DFT results

Calculations on orthorhombic W2TaB2C (Cmmm) with r2SCAN meta-GGA yield a G of 192 GPa and a Young modulus of 487 GPa.
Calculations on cubic SnY2S4 (Fd-3m) with r2SCAN meta-GGA yield a ΔE_f of -1.8 eV atom⁻¹.
With a learned potential, on a structure that the potential relaxed and DFT didn't, we obtain for monoclinic FeBi2KO6 (P21) an equilibrium volume V_0 from ML force field relaxation only (no DFT relaxation) of 13.08 Å³/atom.
With HSE06 hybrid DFT, we obtain for orthorhombic CdCuNa2F7 (Imma) a site magnetic moment (max.) of 1.29 μ_B, a μ_0M_s of 0.00 T and an energy advantage of parallel spin alignment over the best alternative arrangement of -120 meV per magnetic atom.